Relaxed structures from a DFT study of an adatom of Al on free-standing monolayer SnO

They can include metastable forms and reference structures, such as a clean host or a free molecule. Learned potentials proposed many of the starting structures, and made any amorphous part.

A slab (AlO50Sn50, charge +2, net moment 1 μB), relaxed in r2SCAN+rVV10:
101
Lattice="18.7767 0 0 0 18.7767 0 0 0 18" pbc="T T F"
Sn 16.893 1.815 7.071
Sn 5.711 12.958 7.065
Sn 9.3 12.956 7.064
Sn 1.903 13.18 7.139
Sn 13.113 13.176 7.138
Sn 16.9 13.185 7.128
Sn 5.521 9.267 7.153
Sn 9.494 9.27 7.154
Sn 2.128 16.893 7.211
Sn 12.89 16.887 7.21
Sn 5.728 16.976 7.188
Sn 9.29 16.973 7.187
Sn 1.949 1.832 7.255
Sn 13.067 1.832 7.256
Sn 5.689 2.032 7.309
Sn 9.335 2.031 7.309
Sn 1.724 5.591 7.268
Sn 13.293 5.598 7.27
Sn 16.895 5.624 7.316
Sn 5.514 5.689 7.278
Sn 9.507 5.692 7.279
Sn 1.65 9.457 7.268
Sn 13.369 9.461 7.27
Sn 16.899 9.39 7.363
Sn 16.897 16.503 7.474
O 7.507 9.193 8.15
O 5.722 14.932 8.146
O 9.292 14.927 8.146
O 16.895 18.504 8.094
O 3.849 13.006 8.184
O 11.168 13.003 8.177
O 15.103 1.674 8.338
O 18.685 1.676 8.335
O 16.893 3.629 8.31
O 7.511 5.77 8.303
O 1.672 7.53 8.333
O 13.346 7.538 8.336
O 5.633 11.072 8.339
O 9.379 11.073 8.342
O 16.901 11.419 8.313
O 2.139 14.979 8.331
O 12.88 14.972 8.332
O 0.218 16.768 8.291
O 14.799 16.764 8.291
O 5.729 0.103 8.39
O 9.294 0.1 8.386
O 3.799 1.907 8.448
O 1.761 3.618 8.436
O 13.255 3.621 8.433
O 3.507 9.453 8.357
O 11.509 9.458 8.356
O 1.664 11.499 8.437
O 13.355 11.501 8.44
O 7.505 12.953 8.358
O 15.25 13.579 8.415
O 18.551 13.582 8.413
O 11.221 1.906 8.454
O 5.578 3.913 8.542
O 9.445 3.916 8.541
O 3.537 5.632 8.46
O 11.482 5.638 8.464
O 5.437 7.53 8.501
O 9.58 7.534 8.502
O 16.898 7.5 8.521
O 3.931 16.929 8.481
O 7.51 16.906 8.453
O 11.086 16.921 8.48
O 13.08 18.747 8.534
O 1.935 18.754 8.537
O 7.513 2.075 8.566
O 18.708 5.547 8.578
O 15.083 5.551 8.581
O 15.117 9.491 8.659
O 18.681 9.487 8.661
Sn 15.032 18.632 9.335
Sn 18.759 18.635 9.335
Sn 7.507 14.904 9.447
Sn 7.509 7.545 9.54
Sn 7.505 11.064 9.484
Sn 3.739 11.269 9.506
Sn 11.276 11.271 9.506
Sn 3.994 14.902 9.465
Sn 11.023 14.897 9.464
Sn 3.902 0.036 9.648
Sn 11.117 0.031 9.648
Sn 7.512 0.067 9.636
Sn 15.091 3.623 9.601
Sn 18.698 3.621 9.6
Sn 3.551 7.557 9.587
Sn 11.466 7.563 9.589
Sn 18.685 11.45 9.643
Sn 15.115 11.453 9.642
Sn 3.67 3.791 9.653
Sn 11.35 3.794 9.655
Sn 7.512 3.959 9.669
Sn 15.054 7.502 9.714
Sn 18.742 7.497 9.712
Sn 0.386 15.094 9.71
Sn 14.634 15.09 9.71
O 16.898 15.954 9.656
Al 16.896 17.168 10.936

A slab (AlO50Sn50, net moment 1 μB), relaxed in r2SCAN+rVV10:
101
Lattice="18.7767 0 0 0 18.7767 0 0 0 18" pbc="T T F"
Sn 1.716 16.887 7.113
Sn 13.217 16.868 7.131
Sn 5.664 1.787 7.232
Sn 1.776 2.117 7.164
Sn 12.873 5.708 7.241
Sn 12.911 9.447 7.217
Sn 13.272 13.149 7.179
Sn 13.258 1.784 7.324
Sn 16.742 2.254 7.281
Sn 5.872 5.502 7.29
Sn 9.424 5.499 7.301
Sn 2.011 5.724 7.289
Sn 16.759 5.796 7.278
Sn 16.892 9.308 7.305
Sn 9.279 9.539 7.266
Sn 9.294 13.438 7.261
Sn 5.398 16.952 7.311
Sn 16.683 17.163 7.297
Sn 9.543 1.563 7.359
Sn 2.073 9.261 7.43
Sn 5.769 9.434 7.369
Sn 5.378 13.249 7.372
Sn 9.295 16.887 7.368
Sn 17.134 12.886 7.466
Sn 1.806 12.968 7.482
O 1.981 15.01 8.035
O 16.84 0.302 8.244
O 9.32 7.522 8.237
O 11.417 16.843 8.239
O 1.622 0.255 8.258
O 3.675 1.961 8.25
O 12.962 3.754 8.273
O 14.719 5.775 8.345
O 18.767 5.761 8.278
O 0.06 9.128 8.32
O 14.823 9.361 8.302
O 11.396 13.42 8.29
O 13.588 15.158 8.305
O 18.59 16.996 8.307
O 7.6 1.643 8.366
O 18.626 2.232 8.389
O 9.568 3.42 8.429
O 4.004 5.564 8.392
O 5.938 7.405 8.382
O 12.824 7.62 8.413
O 12.984 11.298 8.361
O 9.333 11.619 8.368
O 15.077 12.872 8.397
O 7.354 13.42 8.361
O 16.866 14.781 8.35
O 7.347 16.91 8.439
O 3.46 17.135 8.364
O 5.497 0.037 8.537
O 5.785 3.576 8.472
O 1.9 3.92 8.493
O 11.015 9.554 8.514
O 5.655 11.377 8.492
O 5.319 15.145 8.53
O 13.679 18.385 8.518
O 11.539 1.499 8.555
O 14.962 2.08 8.589
O 16.731 4.072 8.589
O 7.715 5.402 8.592
O 11.117 5.602 8.645
O 16.742 7.516 8.59
O 4.053 9.257 8.622
O 7.596 9.54 8.642
O 2.09 7.416 8.669
O 16.936 10.985 8.678
O 3.594 13.053 8.731
O 9.369 15.152 8.687
O 9.463 18.567 8.737
O 1.985 10.896 8.785
O 0.125 12.852 8.884
O 16.18 16.846 9.403
Sn 3.509 0.144 9.519
Sn 18.696 0.302 9.473
Sn 11.188 11.476 9.548
Al 17.805 15.849 9.475
Sn 7.643 3.499 9.632
Sn 3.835 3.721 9.571
Sn 14.813 3.971 9.632
Sn 18.748 4.006 9.611
Sn 0.014 7.454 9.642
Sn 7.651 7.476 9.635
Sn 11.061 7.609 9.629
Sn 14.774 7.581 9.582
Sn 14.924 11.108 9.609
Sn 7.505 11.51 9.63
Sn 3.366 15.113 9.633
Sn 11.365 15.086 9.577
Sn 11.308 3.639 9.652
Sn 4.035 7.376 9.688
Sn 15.118 14.705 9.698
Sn 7.267 15.118 9.678
Sn 11.454 18.517 9.697
Sn 7.401 18.707 9.694
Sn 15.266 0.091 9.832
Sn 3.845 11.176 9.836
Sn 0.062 10.884 9.86
Sn 0.351 13.971 10.887

A slab (AlO50Sn50, net moment 1 μB), relaxed in r2SCAN+rVV10:
101
Lattice="18.7767 0 0 0 18.7767 0 0 0 18" pbc="T T F"
Sn 16.757 17.026 7.169
Sn 5.717 13.14 7.396
Sn 9.363 13.128 7.356
Sn 13.158 16.888 7.361
Sn 9.359 17.155 7.364
Sn 1.665 1.746 7.531
Sn 13.351 1.898 7.497
Sn 16.918 1.937 7.499
Sn 9.467 1.987 7.513
Sn 1.845 5.751 7.475
Sn 16.897 5.822 7.501
Sn 5.72 9.249 7.533
Sn 9.319 9.184 7.547
Sn 5.626 17.136 7.454
Sn 5.459 1.875 7.574
Sn 5.522 5.469 7.586
Sn 9.414 5.475 7.606
Sn 13.236 5.73 7.574
Sn 13.064 9.395 7.638
Sn 1.995 9.504 7.606
Sn 13.043 13.074 7.564
Sn 1.692 16.692 7.641
Sn 16.87 9.684 7.658
Sn 1.96 13.117 7.773
Sn 16.985 13.331 8.165
O 18.351 16.231 8.26
O 1.738 3.766 8.449
O 5.778 15.152 8.412
O 9.348 15.18 8.354
O 7.471 1.984 8.516
O 5.79 11.23 8.526
O 9.301 11.185 8.48
O 12.912 15.067 8.492
O 15.126 16.638 8.527
O 11.231 17.08 8.485
O 16.93 18.705 8.479
O 11.505 1.895 8.621
O 13.348 3.807 8.638
O 16.927 3.873 8.606
O 7.568 13.198 8.598
O 3.826 16.98 8.642
O 7.534 17.141 8.617
O 13.341 18.692 8.604
O 9.438 0.211 8.708
O 7.436 5.37 8.678
O 11.375 5.586 8.726
O 18.772 5.795 8.666
O 5.641 7.321 8.717
O 1.895 7.653 8.731
O 16.914 7.727 8.667
O 0.04 9.566 8.699
O 11.094 13.144 8.684
O 3.985 13.169 8.745
O 5.571 0.158 8.847
O 3.391 1.698 8.76
O 15.156 1.872 8.798
O 18.689 1.887 8.781
O 3.607 5.618 8.755
O 15.11 5.785 8.767
O 9.323 7.268 8.789
O 7.516 9.218 8.826
O 11.105 9.258 8.774
O 3.938 9.35 8.753
O 14.973 9.541 8.786
O 12.931 11.212 8.823
O 5.366 3.613 8.854
O 9.507 3.677 8.9
O 13.161 7.572 8.85
O 2.098 11.241 8.932
O 14.742 13.163 8.914
O 1.5 18.391 8.918
O 2.096 15.01 8.971
O 16.872 11.401 9.129
O 0.234 13.075 9.156
Sn 7.587 15.146 9.657
Sn 11.105 15.143 9.672
Sn 11.376 0.037 9.775
Sn 7.529 0.15 9.848
Sn 18.756 3.854 9.802
Sn 7.552 11.269 9.779
O 16.724 14.641 9.817
Sn 4.102 15.107 9.83
Sn 15.131 18.642 9.782
Sn 7.46 3.633 9.912
Sn 3.469 3.687 9.87
Sn 11.466 3.713 9.89
Sn 15.136 3.83 9.879
Sn 7.464 7.313 9.929
Sn 3.764 7.488 9.913
Sn 0.003 7.64 9.857
Sn 15.079 7.638 9.94
Sn 11.045 11.246 9.86
Sn 4.019 11.268 9.926
Sn 3.596 18.681 9.939
Sn 11.236 7.425 9.957
Sn 14.651 15.053 10.028
Al 17.975 15.882 9.966
Sn 18.549 0.024 10.094
Sn 0.127 11.164 10.149
Sn 14.84 11.311 10.077
Sn 1.153 14.257 10.831

A slab (AlO50Sn50, net moment 1 μB), relaxed in r2SCAN+rVV10:
101
Lattice="18.7767 0 0 0 18.7767 0 0 0 18" pbc="T T F"
Sn 13.061 9.314 7.225
Sn 16.976 9.49 7.235
Sn 5.536 1.908 7.259
Sn 13.215 5.611 7.336
Sn 16.843 13.125 7.293
Sn 2.012 13.161 7.344
Sn 1.898 16.754 7.308
Sn 5.742 16.915 7.27
Sn 1.686 1.78 7.388
Sn 9.445 2.042 7.367
Sn 5.461 5.61 7.392
Sn 9.315 5.594 7.375
Sn 17.06 5.647 7.358
Sn 1.822 5.651 7.417
Sn 9.282 9.241 7.381
Sn 5.633 9.36 7.444
Sn 1.994 9.516 7.374
Sn 5.809 13.141 7.387
Sn 9.393 13.127 7.423
Sn 12.966 13.175 7.358
Sn 9.521 17 7.41
Sn 16.859 16.747 7.479
Sn 16.829 1.723 7.737
Sn 13.257 1.932 7.671
Sn 13.162 17.063 7.757
O 15.011 9.414 8.293
O 5.63 0.04 8.425
O 3.613 1.794 8.428
O 7.463 1.97 8.377
O 11.289 5.624 8.418
O 15.189 5.738 8.442
O 17.021 7.655 8.41
O 11.199 9.225 8.447
O 0.078 9.57 8.437
O 12.998 11.172 8.39
O 0.026 13.143 8.358
O 14.861 13.06 8.399
O 3.837 16.853 8.398
O 9.416 0.183 8.498
O 1.739 3.68 8.505
O 5.457 3.698 8.521
O 7.349 5.565 8.491
O 13.192 7.48 8.479
O 1.892 7.628 8.494
O 9.355 11.139 8.494
O 16.861 11.317 8.506
O 3.951 13.191 8.51
O 5.808 15.084 8.479
O 9.444 15.087 8.514
O 0.006 16.682 8.48
O 7.612 17.024 8.49
O 1.841 18.603 8.466
O 11.298 2.063 8.637
O 17.013 3.778 8.581
O 9.306 7.368 8.626
O 5.508 7.453 8.593
O 5.756 11.268 8.568
O 2.001 11.394 8.607
O 16.803 14.862 8.61
O 1.983 14.952 8.597
O 13.027 15.02 8.64
O 9.34 3.832 8.662
O 13.277 3.897 8.707
O 3.602 5.59 8.659
O 0.046 5.719 8.696
O 7.466 9.259 8.65
O 3.804 9.467 8.656
O 11.18 13.088 8.679
O 7.621 13.156 8.691
O 18.726 1.708 8.823
O 11.235 17.025 8.822
O 14.996 16.766 8.928
O 16.933 18.511 8.868
O 13.084 0.163 9.012
O 15.095 1.996 9.038
Sn 7.486 0.123 9.615
Sn 15.104 7.619 9.572
Sn 14.92 11.202 9.564
Sn 3.76 18.714 9.597
Sn 3.623 3.642 9.7
Sn 7.387 3.733 9.687
Sn 11.284 7.432 9.667
Sn 0.028 7.682 9.682
Sn 11.226 11.118 9.673
Sn 0.018 11.362 9.652
Sn 0.017 14.892 9.705
Sn 3.9 15.05 9.672
Sn 7.598 15.128 9.718
Sn 0.014 3.758 9.823
Sn 11.288 3.89 9.799
Sn 15.149 4.037 9.849
Sn 7.419 7.382 9.769
Sn 3.681 7.53 9.778
Sn 7.567 11.207 9.778
Sn 3.866 11.358 9.765
Sn 14.949 14.758 9.828
Sn 11.203 15.014 9.834
Sn 0.142 18.533 9.85
Sn 11.086 0.185 9.902
Al 15.846 17.807 10.153
Sn 14.135 1.029 10.775

A slab (AlO50Sn50, charge +1), relaxed in r2SCAN+rVV10:
101
Lattice="18.7767 0 0 0 18.7767 0 0 0 18" pbc="T T F"
Sn 5.687 12.91 6.799
Sn 9.341 12.909 6.799
Sn 5.515 9.285 6.934
Sn 9.512 9.285 6.935
Sn 1.859 13.209 6.91
Sn 13.168 13.207 6.91
Sn 16.902 13.302 6.927
Sn 5.709 16.928 6.858
Sn 9.32 16.928 6.859
Sn 16.902 1.634 7.047
Sn 5.691 2.05 7.017
Sn 9.337 2.051 7.017
Sn 1.75 5.55 7.017
Sn 16.903 5.488 7.029
Sn 13.278 5.55 7.017
Sn 5.535 5.747 7.034
Sn 9.491 5.748 7.034
Sn 1.639 9.443 6.993
Sn 13.389 9.442 6.994
Sn 16.902 9.389 7.027
Sn 1.957 1.809 7.067
Sn 13.07 1.811 7.068
Sn 2.046 16.923 7.064
Sn 12.981 16.924 7.063
Sn 16.902 16.641 7.561
O 5.732 14.873 7.834
O 9.297 14.873 7.834
O 7.513 9.236 7.917
O 3.821 12.991 7.918
O 11.207 12.989 7.919
O 5.747 0.071 8.012
O 9.282 0.072 8.012
O 16.902 11.442 7.982
O 7.514 12.904 8.05
O 16.903 3.531 8.142
O 7.513 5.835 8.081
O 16.903 7.448 8.122
O 1.654 7.507 8.061
O 13.374 7.506 8.062
O 3.479 9.446 8.104
O 11.549 9.445 8.104
O 5.603 11.068 8.139
O 9.425 11.067 8.139
O 2.129 14.968 8.136
O 12.898 14.968 8.134
O 7.514 16.857 8.098
O 0.024 1.674 8.192
O 15.003 1.676 8.193
O 3.875 1.936 8.231
O 11.153 1.938 8.232
O 1.831 3.642 8.231
O 13.197 3.643 8.233
O 5.621 3.953 8.244
O 9.406 3.954 8.244
O 3.577 5.665 8.2
O 11.449 5.665 8.199
O 1.639 11.476 8.155
O 13.389 11.474 8.155
O 15.23 13.57 8.219
O 18.573 13.57 8.219
O 3.967 16.878 8.196
O 11.061 16.878 8.198
O 7.514 2.066 8.277
O 15.102 5.493 8.283
O 18.704 5.493 8.283
O 5.444 7.578 8.291
O 9.582 7.577 8.292
O 15.156 9.467 8.347
O 18.649 9.468 8.347
O 0.256 16.821 8.332
O 14.771 16.821 8.331
O 2.057 18.759 8.322
O 12.971 18.76 8.32
O 16.901 18.58 8.372
Sn 7.514 14.88 9.12
Sn 7.514 11.08 9.244
Sn 4.02 14.89 9.193
Sn 11.008 14.89 9.193
Sn 7.514 0.026 9.276
Sn 3.528 7.564 9.335
Sn 7.513 7.588 9.32
Sn 11.499 7.563 9.335
Sn 3.69 11.271 9.252
Sn 11.338 11.269 9.252
Sn 15.151 11.434 9.35
Sn 18.653 11.436 9.35
Sn 3.978 0.014 9.367
Sn 11.05 0.016 9.367
Sn 15.067 3.598 9.389
Sn 18.739 3.597 9.388
Sn 3.728 3.809 9.403
Sn 11.299 3.81 9.403
Sn 7.513 3.96 9.389
Sn 15.109 7.46 9.382
Sn 18.697 7.461 9.382
Sn 0.131 18.714 9.459
Sn 14.896 18.714 9.458
Sn 0.433 15.049 9.58
Sn 14.592 15.05 9.578
O 16.902 15.794 9.56
Al 16.899 16.516 11.201

A slab (AlO50Sn50, charge +2, net moment 1 μB), relaxed in HSE06:
101
Lattice="18.8887 0 0 0 18.8887 0 0 0 18" pbc="T T F"
Sn 17.002 1.833 7.089
Sn 5.754 13.035 7.109
Sn 9.353 13.035 7.105
Sn 5.566 9.313 7.192
Sn 9.545 9.312 7.19
Sn 1.932 13.242 7.171
Sn 13.174 13.244 7.163
Sn 17.003 13.257 7.156
Sn 2.156 16.989 7.23
Sn 12.956 16.988 7.225
Sn 5.765 17.074 7.231
Sn 9.344 17.075 7.228
Sn 1.963 1.842 7.285
Sn 13.15 1.843 7.282
Sn 5.724 2.041 7.344
Sn 9.385 2.041 7.343
Sn 1.736 5.628 7.303
Sn 13.376 5.626 7.302
Sn 5.546 5.719 7.315
Sn 9.565 5.718 7.314
Sn 17 5.66 7.348
Sn 1.667 9.509 7.305
Sn 13.443 9.507 7.301
Sn 17.001 9.444 7.397
Sn 17.005 16.607 7.475
O 17.002 18.601 8.075
O 7.557 9.225 8.183
O 3.882 13.069 8.211
O 11.227 13.07 8.203
O 5.756 15.017 8.189
O 9.354 15.018 8.185
O 17.001 3.657 8.323
O 7.556 5.802 8.326
O 17.001 11.486 8.333
O 2.166 15.061 8.335
O 12.946 15.061 8.333
O 0.236 16.869 8.281
O 14.879 16.866 8.273
O 5.767 0.104 8.418
O 9.343 0.106 8.417
O 15.215 1.673 8.352
O 18.788 1.674 8.352
O 1.685 7.579 8.358
O 13.426 7.577 8.356
O 3.53 9.511 8.384
O 11.582 9.511 8.383
O 5.684 11.126 8.363
O 9.428 11.126 8.36
O 7.556 13.03 8.399
O 15.342 13.666 8.42
O 18.66 13.667 8.426
O 3.824 1.917 8.466
O 11.288 1.917 8.461
O 1.765 3.629 8.457
O 13.348 3.627 8.458
O 3.547 5.66 8.492
O 11.564 5.657 8.49
O 5.463 7.566 8.53
O 9.65 7.564 8.528
O 1.676 11.568 8.471
O 13.434 11.57 8.464
O 3.955 17.032 8.51
O 7.555 17.004 8.481
O 11.155 17.032 8.505
O 13.17 18.868 8.549
O 7.554 2.093 8.595
O 5.608 3.94 8.568
O 9.502 3.938 8.567
O 15.176 5.581 8.6
O 18.825 5.582 8.6
O 17 7.544 8.553
O 1.943 18.87 8.557
O 15.206 9.544 8.676
O 18.792 9.544 8.681
Sn 15.128 18.732 9.311
Sn 18.872 18.735 9.318
Sn 7.557 11.124 9.504
Sn 3.774 11.327 9.524
Sn 11.337 11.329 9.518
Sn 4.011 14.989 9.483
Sn 7.556 14.994 9.474
Sn 11.098 14.99 9.478
Sn 15.191 3.643 9.609
Sn 18.81 3.644 9.609
Sn 3.573 7.597 9.605
Sn 7.557 7.576 9.559
Sn 11.539 7.596 9.604
Sn 3.923 0.038 9.662
Sn 11.189 0.037 9.657
Sn 7.555 0.07 9.656
Sn 3.69 3.81 9.667
Sn 11.421 3.808 9.666
Sn 7.555 3.979 9.685
Sn 15.143 7.543 9.726
Sn 18.856 7.543 9.727
Sn 15.199 11.513 9.65
Sn 18.797 11.51 9.656
Sn 0.38 15.19 9.701
Sn 14.73 15.188 9.693
O 17.001 16.073 9.652
Al 16.995 17.307 10.911

A slab (AlO50Sn50, charge +1), relaxed in HSE06:
101
Lattice="18.8887 0 0 0 18.8887 0 0 0 18" pbc="T T F"
Sn 5.718 12.996 6.786
Sn 9.388 12.996 6.786
Sn 9.56 9.35 6.904
Sn 5.546 9.35 6.904
Sn 1.877 13.3 6.896
Sn 13.229 13.299 6.894
Sn 16.998 13.402 6.922
Sn 5.742 17.033 6.851
Sn 9.365 17.034 6.851
Sn 16.998 1.655 7.03
Sn 1.972 1.833 7.044
Sn 13.135 1.834 7.044
Sn 5.725 2.075 6.991
Sn 9.382 2.076 6.991
Sn 16.998 5.52 7.012
Sn 1.749 5.591 6.99
Sn 13.358 5.591 6.991
Sn 5.562 5.801 6.997
Sn 9.545 5.801 6.997
Sn 1.636 9.506 6.97
Sn 13.471 9.505 6.97
Sn 16.998 9.462 7.01
Sn 2.07 17.037 7.053
Sn 13.037 17.037 7.052
Sn 16.999 16.774 7.566
O 5.762 14.962 7.822
O 9.345 14.962 7.821
O 7.553 9.291 7.871
O 3.843 13.069 7.891
O 11.263 13.068 7.889
O 5.784 0.086 7.98
O 9.323 0.086 7.98
O 7.553 5.9 8.03
O 1.645 7.558 8.023
O 13.462 7.558 8.023
O 16.998 11.533 7.959
O 7.553 12.978 8.032
O 16.998 3.549 8.124
O 16.998 7.5 8.089
O 3.475 9.514 8.071
O 11.632 9.514 8.07
O 5.631 11.129 8.106
O 9.475 11.129 8.106
O 1.632 11.566 8.125
O 13.474 11.565 8.124
O 2.148 15.067 8.117
O 12.958 15.066 8.117
O 7.553 16.961 8.08
O 0.031 1.69 8.156
O 15.076 1.69 8.156
O 3.909 1.969 8.197
O 11.198 1.969 8.197
O 7.553 2.1 8.246
O 1.841 3.67 8.199
O 13.266 3.67 8.2
O 5.655 4.005 8.197
O 9.452 4.005 8.197
O 3.586 5.712 8.154
O 11.52 5.712 8.154
O 5.46 7.638 8.249
O 9.646 7.638 8.249
O 15.324 13.685 8.201
O 18.671 13.685 8.203
O 3.998 16.987 8.185
O 11.109 16.987 8.185
O 2.085 0.002 8.295
O 13.022 0.002 8.293
O 15.19 5.525 8.253
O 18.806 5.525 8.253
O 15.245 9.537 8.318
O 18.75 9.537 8.318
O 0.271 16.944 8.303
O 14.835 16.943 8.303
O 16.998 18.714 8.349
Sn 7.554 14.972 9.093
Sn 7.553 0.045 9.237
Sn 7.553 11.144 9.202
Sn 3.709 11.339 9.209
Sn 11.398 11.338 9.209
Sn 4.04 14.988 9.167
Sn 11.066 14.988 9.166
Sn 4.008 0.038 9.33
Sn 11.1 0.038 9.329
Sn 15.144 3.624 9.349
Sn 18.851 3.624 9.349
Sn 7.553 4.008 9.335
Sn 15.196 7.512 9.338
Sn 18.8 7.512 9.338
Sn 3.539 7.617 9.284
Sn 7.553 7.644 9.266
Sn 11.567 7.617 9.285
Sn 15.234 11.512 9.313
Sn 18.761 11.512 9.313
Sn 3.752 3.851 9.352
Sn 11.354 3.851 9.353
Sn 0.141 18.845 9.421
Sn 14.965 18.844 9.42
Sn 0.433 15.163 9.544
Sn 14.673 15.162 9.542
O 16.999 15.948 9.568
Al 16.993 16.634 11.214

A slab (AlO50Sn50, net moment 1 μB), relaxed in HSE06:
101
Lattice="18.8887 0 0 0 18.8887 0 0 0 18" pbc="T T F"
Sn 16.842 17.131 7.161
Sn 5.785 13.211 7.43
Sn 9.445 13.199 7.385
Sn 13.236 16.999 7.362
Sn 9.42 17.25 7.378
Sn 1.688 1.829 7.496
Sn 13.448 1.911 7.502
Sn 17.04 1.936 7.508
Sn 9.524 1.994 7.499
Sn 1.865 5.819 7.504
Sn 17.03 5.855 7.535
Sn 5.671 17.208 7.475
Sn 5.504 1.874 7.552
Sn 5.547 5.5 7.582
Sn 9.471 5.492 7.587
Sn 13.343 5.747 7.579
Sn 9.385 9.223 7.552
Sn 5.771 9.311 7.554
Sn 13.154 9.42 7.648
Sn 13.11 13.142 7.578
Sn 2.019 9.563 7.652
Sn 16.981 9.726 7.7
Sn 1.687 16.753 7.675
Sn 1.994 13.167 7.808
Sn 17.101 13.363 8.185
O 18.433 16.306 8.23
O 1.761 3.8 8.419
O 5.841 15.214 8.449
O 9.428 15.275 8.37
O 7.515 2.004 8.479
O 9.383 11.229 8.482
O 12.98 15.163 8.467
O 15.215 16.739 8.518
O 11.305 17.202 8.479
O 17.032 18.81 8.465
O 11.587 1.912 8.602
O 13.449 3.828 8.646
O 17.065 3.884 8.622
O 7.468 5.376 8.648
O 5.86 11.295 8.555
O 7.656 13.266 8.62
O 7.589 17.235 8.632
O 13.435 18.814 8.6
O 9.492 0.224 8.693
O 3.376 1.684 8.741
O 11.452 5.601 8.689
O 0.022 5.836 8.705
O 5.688 7.356 8.706
O 17.035 7.768 8.699
O 0.049 9.627 8.735
O 11.173 13.213 8.716
O 3.891 17.048 8.669
O 5.614 0.163 8.808
O 15.269 1.886 8.792
O 18.84 1.878 8.759
O 5.375 3.615 8.823
O 3.632 5.66 8.768
O 15.231 5.807 8.771
O 9.374 7.275 8.771
O 1.923 7.718 8.776
O 7.581 9.257 8.829
O 11.175 9.267 8.766
O 3.992 9.408 8.772
O 15.064 9.576 8.801
O 12.997 11.241 8.811
O 4.027 13.229 8.753
O 9.567 3.693 8.878
O 13.256 7.587 8.855
O 14.796 13.223 8.926
O 2.134 11.296 8.975
O 2.119 15.068 8.996
O 1.514 18.39 8.991
O 16.962 11.454 9.168
O 0.24 13.122 9.178
Sn 7.659 15.228 9.668
Sn 11.195 15.24 9.666
Sn 11.442 0.052 9.753
Sn 7.565 0.157 9.821
Sn 3.502 3.693 9.847
Sn 0.003 3.851 9.796
Sn 7.632 11.319 9.783
O 16.809 14.709 9.797
Sn 4.141 15.178 9.842
Sn 15.229 18.753 9.767
Sn 7.513 3.645 9.874
Sn 11.536 3.733 9.861
Sn 15.246 3.841 9.873
Sn 7.518 7.335 9.906
Sn 11.306 7.433 9.932
Sn 3.818 7.532 9.92
Sn 0.017 7.687 9.886
Sn 15.174 7.664 9.945
Sn 4.071 11.331 9.941
Sn 11.125 11.281 9.855
Al 18.06 15.951 9.937
Sn 3.603 18.777 9.919
Sn 14.742 15.132 10.007
Sn 14.914 11.362 10.077
Sn 18.667 18.876 10.09
Sn 0.136 11.223 10.178
Sn 1.131 14.351 10.839

A slab (AlO50Sn50, charge -1), relaxed in r2SCAN+rVV10:
101
Lattice="18.7767 0 0 0 18.7767 0 0 0 18" pbc="T T F"
Sn 1.883 1.987 7.176
Sn 16.804 17.071 7.208
Sn 16.916 1.895 7.353
Sn 16.903 5.708 7.426
Sn 1.933 5.866 7.415
Sn 5.691 13.096 7.446
Sn 9.426 13.125 7.387
Sn 13.162 16.927 7.394
Sn 9.304 17.091 7.384
Sn 13.269 1.838 7.486
Sn 5.49 1.863 7.515
Sn 9.44 1.993 7.512
Sn 13.222 5.684 7.529
Sn 5.748 9.303 7.545
Sn 5.589 17.082 7.513
Sn 9.415 5.495 7.601
Sn 5.552 5.562 7.581
Sn 9.383 9.222 7.551
Sn 13.134 9.372 7.635
Sn 1.91 9.5 7.641
Sn 13.118 13.129 7.621
Sn 16.865 9.665 7.665
Sn 1.617 16.711 7.749
Sn 1.929 13.085 7.789
O 0.086 2.096 8.191
O 2.033 3.853 8.195
Sn 16.972 13.406 8.216
O 18.331 16.175 8.299
O 9.363 15.117 8.407
O 17.001 0.014 8.474
O 7.478 2.045 8.509
O 0.042 5.69 8.531
O 9.401 11.21 8.522
O 5.741 15.051 8.487
O 12.947 15.142 8.534
O 15.155 16.728 8.541
O 11.172 17.068 8.481
O 3.382 1.635 8.647
O 13.277 3.765 8.586
O 16.897 3.771 8.581
O 16.914 7.603 8.563
O 5.799 11.209 8.622
O 7.594 13.148 8.576
O 5.654 0.152 8.733
O 9.355 0.178 8.651
O 15.08 1.839 8.697
O 11.427 1.865 8.657
O 7.434 5.422 8.692
O 11.373 5.595 8.704
O 15.095 5.689 8.685
O 5.713 7.432 8.735
O 3.896 9.359 8.676
O 11.192 13.157 8.719
O 7.514 17.032 8.682
O 13.27 18.67 8.685
O 5.365 3.64 8.762
O 3.687 5.758 8.758
O 9.354 7.295 8.771
O 13.197 7.527 8.819
O 1.849 7.667 8.793
O 7.603 9.278 8.82
O 11.177 9.252 8.765
O 15.025 9.473 8.823
O 18.721 9.52 8.782
O 13.013 11.188 8.8
O 3.937 13.08 8.771
O 3.865 16.966 8.763
O 9.498 3.715 8.896
O 2.099 14.959 8.939
O 2.012 11.192 8.983
O 16.819 11.434 9.111
O 0.183 13.06 9.141
O 14.7 13.218 9.056
O 1.464 18.183 9.226
Sn 0.06 3.687 9.593
Sn 7.575 15.072 9.698
Sn 11.131 15.159 9.701
Sn 11.299 0.008 9.786
Sn 7.489 0.134 9.824
Sn 3.502 3.695 9.768
Sn 15.114 3.741 9.812
Sn 18.721 7.517 9.825
Sn 7.606 11.276 9.804
Sn 15.159 18.689 9.78
Sn 7.443 3.663 9.893
Sn 11.45 3.714 9.878
Sn 7.516 7.374 9.931
Sn 11.28 7.416 9.934
Sn 15.116 7.53 9.888
Sn 3.787 7.563 9.918
Sn 11.142 11.244 9.868
O 16.717 14.686 9.892
Sn 4.056 15.061 9.886
Sn 3.957 11.245 9.96
Sn 3.446 18.705 9.96
Sn 14.868 11.298 10.105
Sn 14.675 15.142 10.098
Al 17.965 15.967 10.066
Sn 0.073 11.171 10.184
Sn 18.423 18.697 10.293
Sn 1.114 14.233 10.824
